Computed values

r2SCAN predicts that CuZnPS4 (#82) has an electronic permittivity by r2SCAN of 5.99.
r2SCAN predicts that CaMg2Ga2N4 (#12) has a density of 4.18 g/cm³ and a cohesive energy of 4.21 eV/atom.
r2SCAN gives Pt2HgCd (P4/mmm) a volume of 17.3 Å³ per atom.
r²SCAN+rVV10 predicts that CrSI (P42/mmc) has a mean electron effective mass of 0.29 electron masses.
r²SCAN+rVV10 predicts that CaPd2I6 (C2/m) has a density of 5.28 g/cm³, an energy above competing phases of 136 meV/atom and a cohesive energy of 2.84 eV/atom.
Boltzmann equation in PET-MAD, on a structure that the potential relaxed and DFT didn't predicts that SrBeF4 (#14) (temperature: 300) has a mean lattice thermal conductivity at 300 K by the Boltzmann equation in a learned potential of 1.05 W/(m K), a lattice thermal conductivity in its best direction at 300 K by the Boltzmann equation in a learned potential of 1.18 W/(m K), a lattice thermal conductivity in its worst direction at 300 K by the Boltzmann equation in a learned potential of 0.95 W/(m K), a ratio of the best direction's lattice thermal conductivity to the worst's at 300 K by the Boltzmann equation in a learned potential of 1.25, a mean lattice thermal conductivity with one isotope of each element at 300 K by the Boltzmann equation in a learned potential of 1.05 W/(m K) and a mean width of the phonons, as a share of their frequency, at 300 K by the Boltzmann equation in a learned potential of 7.5 %.
r²SCAN+D4 predicts that Mo2TeS3 (P3m1) has a density-of-states mass of the electrons of 1.91 mₑ, an electrons' least distance to the next band, among the states near their edge of 0.87 eV, an electron mass in the lightest direction of 0.41 mₑ, an electrons' distance to the next band at their edge of 0.96 eV, a density-of-states mass of the holes of 1.43 mₑ and a holes' least distance to the next band, among the states near their edge of 0.67 eV.
HSE06 predicts that Ho2S3 (Immm) (remark: 4f levels left out) has a computed band gap of 2.47 eV. In experiments on Ho2S3 (monoclinic, P21/m), the band gap is 2.58 eV.
PBEsol predicts that Ba2SrUO6 (#148) (gap: HSE06, wavelength: 589, thickness: 500) has a computed Kane energy of the transition across the least direct gap of 0.00 eV.
r²SCAN+D4 predicts that AlO(OH) (#160) has a net magnetic moment of 0.00 μB per atom.
an optimally tuned hybrid with spin-orbit coupling predicts that wolframite-type ScTaO4 (#13) has a computed band gap of 6.43 eV.
DD-r²SCANH with spin-orbit coupling gives CaPb2TeO6 (P21/c) an excess of the least direct gap over the band gap by DD-r2SCANH of 0.07 eV.